triclinic copper metavanadate(010) surface (P-1, #2) by r2SCAN -> surface energy 0.24 J/m²
monoclinic NaSbSe2 (P2_1/c, #14) by r²SCAN+rVV10 -> static permittivity that screens a point charge 24.9
tetragonal intermetallic CaThBi2 (P4/mmm, #123) by r2SCAN -> volume 34.4 Å³ per atom
tetragonal CuHgBeGaTe4 (I-4, #82) by r2SCAN -> theoretical band gap 0.63 eV